First-principles data

orthorhombic sodium tantalate [Pnma, no. 62], at 8 GPa
functional: PBEsol
lowest zone-center optical phonon frequency (negative if imaginary): 65.89 1/cm
direction-averaged optical dielectric constant: 5.320
polarization-averaged long-wavelength refractive index: 2.307

VTaC₂ [P4/mmm, no. 123]
functional: PET-OMat-S (machine-learned potential)
lowest zone-center optical phonon frequency (negative if imaginary): 199.7 1/cm

Ti₃Sr₂BaO₉ [P3̄m1, no. 164], +0.75% biaxial strain in the (0001) plane
functional: PBEsol
lowest zone-center optical phonon frequency (negative if imaginary): -131.5 1/cm
direction-averaged optical dielectric constant: 6.526
polarization-averaged long-wavelength refractive index: 2.554

TiSn₂SiO₈ [I4̄m2, no. 119]
functional: SevenNet-l3i5 (machine-learned potential)
lowest zone-center optical phonon frequency (negative if imaginary): 75.56 1/cm

AlTiLu₂O₆ [I4/m, no. 87]
functional: MACE-MPA-0 (machine-learned potential)
lowest zone-center optical phonon frequency (negative if imaginary): -209.4 1/cm

marcasite-type FeSe2 [Pnnm], +3% uniaxial strain along [001], other dimensions held
functional: MACE-MPA-0 (machine-learned potential)
lowest zone-center optical phonon frequency (negative if imaginary): 110.5 1/cm

Ni₃Fe₄ [Immm, no. 71]
functional: SevenNet-l3i5 (machine-learned potential)
lowest zone-center optical phonon frequency (negative if imaginary): 76.00 1/cm

TiFe [Pm-3m], +1.2% biaxial strain in the (001) plane
functional: r2SCAN
lowest zone-center optical phonon frequency (negative if imaginary): 249.1 1/cm